DFT (r2SCAN) predicts that an ordered alloy with Sn substituting for 1 of 32 Si atoms in Si (Fd-3m, no. 227) (neutral Si31Sn cell of symmetry I-43m, in shear on (111) along [11-2], other stresses relaxed) has a true shear stress at a shear strain of 1.4% of 0.81 GPa, a true shear stress at a shear strain of 3.5% of 1.96 GPa, a true shear stress at a shear strain of 7% of 3.71 GPa, a true shear stress at a shear strain of 10.5% of 5.18 GPa, a true shear stress at a shear strain of 14% of 6.33 GPa and a true shear stress at a shear strain of 17.5% of 7.17 GPa. DFT (r2SCAN) gives AlN (P63mc) (wurtzite structure, in shear on (0001) along [2-1-10], other stresses relaxed) a true shear stress at a shear strain of 1.4% of 1.74 GPa, a true shear stress at a shear strain of 3.5% of 4.31 GPa, a true shear stress at a shear strain of 7% of 8.40 GPa, a true shear stress at a shear strain of 10.5% of 12.1 GPa, a true shear stress at a shear strain of 14% of 15.2 GPa and a true shear stress at a shear strain of 17.5% of 17.7 GPa.